## InGaZnO4 in non-crystalline form, reaction Ga-O + CH3OH → Ga-OCH3 + H-O of one molecule with one Ga-O bond, at one 1.84 Å bond picked for a low product, with the attacked Ga bonded to 4 O, and the leaving O to 2 Ga and 1 Zn at angles of 111° and 123° to the bond, with the molecule beside it, before it reacts
r²SCAN+rVV10 results
remark: a learned potential made the glass; other bonds change too
Ga–O distance for the scissile bond (attacked to departing atom): 1.85 angstrom
Ga–O_mol distance at the attacked Ga: 4.31 angstrom
O–H distance (O from the molecule, H the transferred atom): 1.01 angstrom
d(O_leaving–H_transferred): 4.67 angstrom